First-principles data

At the r²SCAN with HSE06 band edges level, La5Si3 on Si(001), with segregated H (remark: this method failed its lab check) shows an electron barrier height of 0.21 eV and a hole barrier height of 0.91 eV.
At the r²SCAN+rVV10 level, the Pd(111)/1L SnS junction shows an energy per unit area to separate the interface into unrelaxed slabs of 1.963 J/m^2, a vertical distance between the monolayer and the surface of 2.163 Å, a contact work function of 5.350 eV and an E_vac(with sheet) − E_vac(without sheet) of -1.226 eV.
At the r²SCAN+rVV10 level, CrSi2-type NbGe2(10-10) on a monoclinic La2SiO5(100) substrate (remark: this method failed a lab check: work of separation) shows a separation work of 1.23 J/m^2.
At the r²SCAN+rVV10 level, Li(110) in contact with ReB2(11−20) shows an ideal work of separation (W_sep) of 3.04 J/m^2, an adhesion work (no more than twice the surface energy of the metal) of 1.10 J/m^2, an equilibrium wetting angle θ_eq of 0 degrees and an interface distance d_int of 1.67 Å.